We ran GGA-PBEsol on Rb2AgMnF6 (Fm-3m, No. 225) and found that its ΔHf is -2.34 eV per atom. We ran SCAN on chromium(III) vanadate-III (remark: doubtful) and found that its harmonic average of the effective mass of holes over crystal directions is 2.099 m_e.